1. Nb6IrSn (Pm-3): DFT (PBEsol) (remark: doubtful) electron-phonon coupling constant λ 1.279, electrons' mean free path at 300 K 1.201 nm
2. Ba2ZrNbO6 (Fm-3m), external pressure of 4 GPa: DFT (PBEsol) electron-phonon coupling constant λ 0.175, electrons' mean free path at 300 K 16.57 nm
3. Au (Fm-3m), under uniaxial strain of +1% in the [110] direction: DFT (PBEsol) electron-phonon coupling constant λ 0.170, electrons' mean free path at 300 K 35.88 nm; vs measured: unstrained Au (Fm-3m): electron–phonon coupling constant 0.13 (femtosecond pump-probe reflectivity)
4. OsIr3 (Cmmm): r2SCAN meta-GGA electron-phonon coupling constant λ 0.500, electrons' mean free path at 300 K 6.795 nm
5. CaZnAl (Imma): r2SCAN meta-GGA electron-phonon coupling constant λ 0.371, electrons' mean free path at 300 K 9.495 nm
6. ZrTi2Si6 (C222): r2SCAN meta-GGA electron-phonon coupling constant λ 0.396, electrons' mean free path at 300 K 7.793 nm
7. LiAg (Fd-3m): r2SCAN meta-GGA electron-phonon coupling constant λ 0.340, electrons' mean free path at 300 K 13.17 nm
8. MgScCuSn (F-43m), on the lattice of MgScPdSn: DFT (PBEsol) (remark: doubtful: two programs disagree under PBEsol) electron-phonon coupling constant λ 0.344
9. MgRh2Zn (Fm-3m): DFT (PBEsol) electron-phonon coupling constant λ 0.252, electrons' mean free path at 300 K 12.10 nm
10. YZn2Ga (Amm2): r2SCAN meta-GGA electron-phonon coupling constant λ 0.344, electrons' mean free path at 300 K 8.053 nm
11. ScMo5 (Cmmm): r2SCAN meta-GGA electron-phonon coupling constant λ 0.285, electrons' mean free path at 300 K 12.13 nm
12. TiWGe4 (F222): DFT (PBEsol) electron-phonon coupling constant λ 0.627, electrons' mean free path at 300 K 3.696 nm
13. Sr2LiSi (Amm2), on the lattice of Sr2CuSi: DFT (PBEsol) electron-phonon coupling constant λ 0.486, electrons' mean free path at 300 K 2.849 nm
14. MoZrTa2Si2 (Fmm2): r2SCAN meta-GGA electron-phonon coupling constant λ 0.357, electrons' mean free path at 300 K 4.383 nm
15. RuIrCuAl3 (P2/m): r2SCAN meta-GGA electron-phonon coupling constant λ 0.305, electrons' mean free path at 300 K 12.06 nm
16. MoTiSiGe3 (C2): r2SCAN meta-GGA electron-phonon coupling constant λ 0.446, electrons' mean free path at 300 K 4.886 nm
17. Zn3ScS4 (Cmmm): r2SCAN meta-GGA electron-phonon coupling constant λ 0.330, electrons' mean free path at 300 K 7.574 nm
18. TiAl2Si (Cmcm): r2SCAN meta-GGA electron-phonon coupling constant λ 0.325, electrons' mean free path at 300 K 6.917 nm
19. Zr2AuAg (Pmmm): r2SCAN meta-GGA electron-phonon coupling constant λ 0.906, electrons' mean free path at 300 K 3.196 nm
20. NiCuTe (F-43m): r2SCAN meta-GGA electron-phonon coupling constant λ 0.463, electrons' mean free path at 300 K 5.958 nm
21. TiMoGe4 (Cmmm): DFT (PBEsol) electron-phonon coupling constant λ 0.319, electrons' mean free path at 300 K 8.552 nm
22. NbCu (Pmmn): r2SCAN meta-GGA electron-phonon coupling constant λ 0.576, electrons' mean free path at 300 K 4.978 nm
23. TaW (Cmme): r2SCAN meta-GGA electron-phonon coupling constant λ 0.405, electrons' mean free path at 300 K 9.820 nm
24. TiVMoRu (F-43m), constrained to the TiVMoCo lattice: r2SCAN meta-GGA electron-phonon coupling constant λ 0.533, electrons' mean free path at 300 K 6.502 nm